{"compound": "(10-10)-oriented trigonal Sn3SeTe2 surface", "space_group": "P-3m1", "system": "film thickness 7.6 Å", "method": "PBEsol", "surface energy per unit area [J/m^2]": 0.37}
{"compound": "(110)-oriented rock-salt aluminum nitride surface", "system": "film thickness 10.1 Å", "method": "MEAM (force field)", "surface energy per unit area [J/m^2]": 2.70}